crystal & space group & case & method & remark & highest optical phonon frequency at Γ [cm⁻¹] \\
\hline
K$_{2}$HgSiSe$_{4}$ & I$\bar{4}$2m, #121 & -1.2% uniaxial strain parallel to [001] & r²SCAN & without LO-TO splitting & 398 \\
Mg2LiInS4 & I-42m & - & r2SCAN+D4 & without LO-TO splitting & 376 \\
Ta$_{5}$Au & C2/m, #12 & - & GGA-PBEsol & without LO-TO splitting & 181 \\
Ca2AuP & Fm-3m & - & LDA & without LO-TO splitting & 207 \\
BaPdGe$_{3}$ & I4mm, #107 & - & HSE & without LO-TO splitting & 192 \\
InAl3AsBi3 & Amm2 & - & PET-MAD-S 1.6 (machine-learned potential) & without LO-TO splitting & 321 \\
MoSi$_{2}$C$_{3}$ & I$\bar{4}$m2, #119 & - & PET-OMAD-S (machine-learned potential) & without LO-TO splitting & 796 \\
BaMgPO$_{4}$F & C2/c, #15 & - & GGA-PBEsol & without LO-TO splitting & 1006 \\